* Cs2K2RhO4 (C2/m): DFT-r2SCAN magnetic moment 0.00 μB per atom